Computed values

formula  space group  case  theory  result
Y2In3Ga3N8  P3m1, No. 156  on the lattice of Sc2In3Ga3N8  PBEsol  calculated E_gap 0.8 eV
ordered AlP0.4As0.6  I-4m2, No. 119  -  PBEsol  direction-averaged hole mass m_h (harmonic mean) 0.297 m₀; G_H 41.84 GPa; Young's modulus E in the Hill approximation 106.5 GPa; elastic tensor component C11 142.6 GPa; elastic tensor component C12 32.88 GPa